DFT results

## CaLa₃S₄ in No. 221
r2SCAN+rVV10 results
states at the Fermi level per eV per atom of its element (Ca 3d): 0.36
states at the Fermi level per eV per atom of its element (La 5d): 0.70
states at the Fermi level per eV per atom of its element (La 4f): 0.17
states at the Fermi level per eV per atom of its element (S 3p): 0.049

## Ca2CrAsO6 in P21/m
r2SCAN+U results
distance to the next valence band of its spin: 0.03 eV

## Y₄NiPt₃ in No. 6
DFT (r2SCAN) results
resistivity times mean free path along worst axis: 25.0 ×10⁻¹⁶ Ω m²

## LiErO2 in P21/c
r2SCAN shifted to the HSE06 gap results
refractive index at 589 nm (along b): 1.83
refractive index at 589 nm (at 50° from a): 1.84
refractive index at 589 nm (at 21° from c): 1.86

## Li3Pa3USe8 in R-3m
DFT (r2SCAN) results
sizes of spin moments (with spin-orbit coupling, Pa): 1.14 μB
sizes of spin moments (with spin-orbit coupling, U): 2.38 μB
net spin moment (with spin-orbit coupling): 7.66 μB per formula unit

## Ba₇Fe(BO₃)₆ in No. 148
r2SCAN+U results
electrons per atom (filled shells, Ba 5p): 5.9
band centre from the Fermi level (filled shells, Ba 5p): -10.50 eV
electrons per atom (filled shells, Fe 3d): 5.6
band centre from the Fermi level (filled shells, Fe 3d): -6.06 eV
electrons per atom (filled shells, B 2p): 1.1
band centre from the Fermi level (filled shells, B 2p): -3.90 eV

## Nb₂IrSi₂ in No. 127
DFT (r2SCAN) results
mean Bader charge (Nb): 1.09 e
mean Bader charge (Ir): -2.03 e
mean Bader charge (Si): -0.08 e

## Mg₁₄HfBi in No. 187
DFT (r2SCAN) results
absorption of a small sphere in water (400 to 700 nm): 10 μm²/μm³
absorption of a small sphere in water (700 to 1350 nm): 2.8 μm²/μm³